Simulation summary

[ωB97M-V//r2SCAN+rVV10] amorphous HfO2 with 6.7 OH/nm², inhibitor layer of chlorotrimethylsilane (bound by SiMe3Cl + H* → SiC3H9* + HCl), 1.19 nm² of surface per supercell (remark: r2SCAN+rVV10 missed its lab check on layers' densities and losses; one patch of a glass that a learned potential made): ΔE per molecule added, θ = 0 → 0.8 nm⁻² = -0.36 eV, ΔE per molecule added, θ = 0.8 → 1.7 nm⁻² = -0.43 eV, ΔE per molecule added, θ = 1.7 → 2.5 nm⁻² = -0.07 eV, ΔE per molecule added, θ = 2.5 → 3.3 nm⁻² = 0.08 eV
[LC-ωPBE-D3(BJ)/SMD//B3LYP-D4 with no outer waters] aqueous conversion of [Cu(HO2)2(H2O)3] (square pyramidal, doublet, ligand bound by 2 O, protonated at O ×2) to [Cu(HO2)2(H2O)4] (octahedral, doublet, ligand bound by 2 O, protonated at O ×2), balanced by liquid water; ligand, in any protonation state: peroxide (remark: not checked against measurements): standard Gibbs free energy change at 25 °C = 16.6 kJ/mol
[optB88-vdW//rev-vdW-DF2] conversion of adsorbed Ta(CH3)3Cl2 and adsorbed AlH3 into adsorbed Ta(CH3)3Cl and adsorbed AlH3Cl on Al-terminated Al3Ta(110) (remark: the same calculation in rev-vdW-DF2 missed its lab check; an adsorbed state has a lower form, perhaps behind a barrier; a lower path, on which other bonds change too, may exist): activation energy Ea (reference: reactants adsorbed separately) = 0.98 eV
[ωB97M-V//ωB97X-D3(BJ)] gaseous Mo(CO)2(PMe3)⁺, cation of: dicarbonyl(trimethylphosphine)molybdenum: spin multiplicity of the ground state = 2